DFT results

r2SCAN meta-GGA run on ordered CdS₀.₂Te₀.₈ in Imm2 finished: lowest optical phonon at the zone centre (negative if imaginary) = 29.92 cm⁻¹, mean lattice thermal conductivity at 300 K = 3.651 W/(m K), mean lattice thermal conductivity at 300 K with a single isotope of each element = 3.688 W/(m K)